Q: What does LAK on r2SCAN geometries give for an In atom (with a share of the trapped electrons; neighbours O at 2.10, 2.14, 2.27, 2.28 and 2.35 Å; nearest metal Ga at 3.02 Å; 2.06 Å from the defect) at an O vacancy (charge 0; the missing O was bonded to 2 In and 1 Ga; nearest metals In at 1.7 Å, In at 2.1 Å, Ga at 2.4 Å, Ga at 3.1 Å and Ga at 3.4 Å) in amorphous InGaZnO4 (cooled at 270 K/ps) (remark: such values missed their lab check, which had only other elements; a learned potential made the glass; the structure isn't a minimum in HSE06; the sign means little, as η is near 1)?
A: The ¹¹⁵In nuclear quadrupole coupling constant (C_Q) is -219 MHz and the quadrupolar asymmetry parameter η_Q is 0.92.